Calculated properties

| crystal | system | method | ⟨d(B–host)⟩ for B in atomic layer 2 [Å] | average B bond length to host neighbours, 4th atomic layer [Å] | mean B-host bond distance (B in the 6th atomic layer) [Å] |
|---|---|---|---|---|---|
| AlN (000-1) face covered with adsorbed hydrogen | neutral B atom on Al's site, 0.75 ML H coverage, 1.00 nm² surface cell | r2SCAN+rVV10 | 1.63 | 1.67 | 1.68 |